FeS4Sc2 (I4_1/amd) by PBEsol -> electronic DOS in a window of about ±0.4 eV centered on the Fermi energy 0.516 states/eV per atom, near-E_F spin polarization -94.96 %, largest local magnetic moment (spin contribution) 3.167 μB
Ag4Cu4Rh (I4/mmm) by PBEsol -> compression modulus 152 GPa